First-principles data

| crystal | case | theory | remark | ΔBE(Al 2p3/2) vs. the substrate peak [eV] |
|---|---|---|---|---|
| hydroxylated α-Al2O3(0001) slab carrying 15.3 bridging OH groups per square nanometer of surface | Al atom (in C2H6AlO; bonded to O and C, and to 2 O of the surface) of the adsorbed product of the step O-AlEt2* + H2O → O-AlEt(OH)* + C2H6 (earlier: AlEt3 monomer binds at O-H and loses Et as C2H6), surface coverage 0.73 nm⁻² | PBEsol ΔSCF on r2SCAN+rVV10 geometries | its lab check passed, but had no case like this; the product may have lower forms | 0.11 |